orthorhombic ScCuAlSn (Pmmm) by hybrid DFT (HSE06) → transverse speed of sound in a polycrystal 3.107 km/s, elastic Debye temperature 391.0 K
AuGaClBr3 (P1) by PET-OMAD-S (machine-learned potential) → bulk modulus 3 GPa
orthorhombic silver(III) oxide (Fdd2) by DFT (r2SCAN) → calculated smallest direct gap 0.836 eV
trigonal ordered Ga0.875Al0.125S (P3m1) by r2SCAN+D3(BJ) → calculated band gap 1.72 eV
tetragonal CaAg6Sn2 (P4/mmm) by rev-vdW-DF2 (remark: doubtful: it includes the strain energy of another functional's geometry) → formation energy -0.13 eV/atom
monoclinic K5AuCl4 (C2/m) by revTPSS (remark: doubtful: it includes the strain energy of another functional's geometry) → formation energy -1.58 eV/atom
MnO (R-3m), -3.6% biaxial strain in the (0001) plane by rigid-ion Morse (force field) (remark: doubtful) → energy relative to the unstrained cell 24.51 meV/atom, mean in-plane stress, positive in tension -10.55 GPa
trigonal Cs2LiRhF6 (P-3m1) by LDA+U → calculated smallest direct gap 2.201 eV
cubic LiRu3C (Pm-3m) by DFT (PBEsol) → density of states within about 0.2 eV of the Fermi level 1.270 states/eV per atom, shear modulus (Hill average) 107.8 GPa, Young's modulus (Hill average) 280.3 GPa, elastic constant C11 493.0 GPa, elastic constant C12 103.7 GPa, elastic constant C44 70.97 GPa
orthorhombic tridymite (SiO2) (C2221) by HISS → mean electron effective mass 0.59 m_e; vs measured: SiO2 (amorphous): electron mass 0.5 m_e (film, tunnelling effective mass, thermally grown thin oxide, Fowler-Nordheim tunnelling)
tetragonal Zr4TaN4 (I4/m), +2% biaxial strain parallel to (001) by DFT (PBEsol) → calculated band gap 0.00 eV
tetragonal MnPdN2 (I-42d), under uniaxial strain of -2.4% in the [100] direction by PET-MAD-S 1.6 (machine-learned potential) → volume 11.1 Å³/atom